Simulation summary

- La3Y2LuSb3P3 (space group Cm): PBEsol (remark: without LO-TO splitting) maximum zone-center phonon frequency (no LO-TO splitting) 250 cm-1
- CoNiVSi3 (space group I2_12_12_1): r2SCAN highest Gamma-point phonon wavenumber of the calculated cell 427.2 cm-1, ΔH_mix relative to Co2VSi3 (P-4m2) and Ni2VSi3 (P-4m2) -52.35 meV atom⁻¹